Simulation summary

compound & symmetry & case & method & result \\
\hline
Co₇Ti₂ & Fmmm, orthorhombic & (001) face, film thickness 5.8 Å & PBEsol+DMFT & highest long-lived on-site d-electron moment in the paramagnetic (PM) phase 0.755 μB; maximum equal-time d-shell moment 1.636 μB; effective mass enhancement 2.026 \\
Ag₂Cr₂SbS₆ & C2/m, monoclinic & Mn dopant on a Cr site, substituted fraction x = 1/6 & PBEsol+DMFT & highest long-lived on-site d-electron moment in the paramagnetic (PM) phase 3.997 μB; maximum equal-time d-shell moment 4.112 μB \\
Rb3NbSe3Te & R3m & - & PBEsol+DMFT & highest long-lived on-site d-electron moment in the paramagnetic (PM) phase 0.000 μB; maximum equal-time d-shell moment 1.665 μB \\
Sn₂Co₂Cu & Pmma, orthorhombic & Al dopant on a Sn site (6-fold site), 12.5% Al substitution & PBEsol+DMFT & highest long-lived on-site d-electron moment in the paramagnetic (PM) phase 0.271 μB; maximum equal-time d-shell moment 1.375 μB \\
NiHfAs2 & P4/nmm & - & PBEsol+DMFT & highest long-lived on-site d-electron moment in the paramagnetic (PM) phase 0.054 μB; maximum equal-time d-shell moment 0.945 μB; effective mass enhancement 1.107 \\
Zn₂Ni₃Mn & P4/mmm, tetragonal & In dopant on a Zn site, substituted fraction x = 1/8 & PBEsol+DMFT & highest long-lived on-site d-electron moment in the paramagnetic (PM) phase 3.630 μB; maximum equal-time d-shell moment 3.767 μB \\
normal spinel nickel aluminum oxide & - & Mg dopant on a Ni site, substituted fraction x = 1/4 & PBEsol+DMFT & highest long-lived on-site d-electron moment in the paramagnetic (PM) phase 1.934 μB; maximum equal-time d-shell moment 1.954 μB \\
Co₁₀ZrLa & Pmmm, orthorhombic & neutral vacancy on the Co sublattice (site 1 of 5), 24-atom simulation cell & PBEsol+DMFT & highest long-lived on-site d-electron moment in the paramagnetic (PM) phase 0.697 μB; maximum equal-time d-shell moment 1.596 μB \\
GaNi₂Fe₄Mn & Amm2, orthorhombic & - & PBEsol+DMFT & highest long-lived on-site d-electron moment in the paramagnetic (PM) phase 1.979 μB; maximum equal-time d-shell moment 2.784 μB; effective mass enhancement 3.100 \\
Al₄Mn₈TiTa₃ & Pm-3m, cubic & - & PBEsol+DMFT & highest long-lived on-site d-electron moment in the paramagnetic (PM) phase 1.007 μB; maximum equal-time d-shell moment 2.136 μB; effective mass enhancement 2.153 \\
NiCoCuO₄ & Imma, orthorhombic & - & PBEsol+DMFT & highest long-lived on-site d-electron moment in the paramagnetic (PM) phase 1.008 μB; maximum equal-time d-shell moment 1.492 μB \\
Co₂Sr₃O₄Cl₂ & - & slab model of the (101) surface, slab thickness of about 8 Å & PBEsol+DMFT & highest long-lived on-site d-electron moment in the paramagnetic (PM) phase 2.862 μB; maximum equal-time d-shell moment 2.898 μB \\
Co10Ni5Pt & Immm & - & PBEsol+DMFT & highest long-lived on-site d-electron moment in the paramagnetic (PM) phase 1.066 μB; maximum equal-time d-shell moment 1.698 μB; effective mass enhancement 2.709 \\
D03 triiron aluminide & - & As dopant on a Fe site (next to 8 Fe), substituted fraction x = 1/24 & PBEsol+DMFT & highest long-lived on-site d-electron moment in the paramagnetic (PM) phase 2.230 μB; maximum equal-time d-shell moment 2.548 μB \\
AuPdZr₄ & P4/mmm, tetragonal & neutral Au antisite on the Zr site (14-fold site), 24-atom simulation cell & PBEsol+DMFT & highest long-lived on-site d-electron moment in the paramagnetic (PM) phase 0.026 μB; maximum equal-time d-shell moment 0.790 μB \\
Rh₂MnMg & P4/mmm, tetragonal & Cr dopant on a Mn site, substituted fraction x = 1/8 & PBEsol+DMFT & highest long-lived on-site d-electron moment in the paramagnetic (PM) phase 3.760 μB; maximum equal-time d-shell moment 3.896 μB \\